compound  symmetry  functional  result
Cr2Ge  No. 164  r2SCAN  largest local moment 3.23 μB; volume magnetization μ0M 0.00 T; abs((N_↑ − N_↓)/(N_↑ + N_↓)) at EF 0.00 %; energetic preference for ferromagnetism over the lowest-lying alternative ordering -425.8 meV per magnetic atom
sodium gallium hydride (NaGaH4)  No. 63  r2SCANh  average energy required to remove all H2 0.33 eV per molecule; total releasable H2 content by weight 4.17 %
Mn9Nb6Zr2Si2  No. 187  r2SCAN  cell volume per atom 15.3 Å3/atom
GeSe2S  No. 9  r2SCAN  density 3.99 g/cm3; energy relative to competing phases 34 meV per atom; E_coh 3.20 eV/atom